Simulation summary

AsO(C2O4)(OH)²⁻ ion in water solution, distorted seesaw, singlet, ligand bound by 2 carboxyl O; ligand, in any protonation state: oxalate by ωB97M-V/SMD//B3LYP-D4 with no outer waters -> intrinsic atomic orbital partial charge on arsenic 1.28 e, intrinsic atomic orbital charge on the oxalate ligand -1.63 e, net IAO charge on coordinated hydroxide -0.52 e, IAO charge on the oxo ligand -1.12 e, maximum hydrogen IAO charge 0.378 e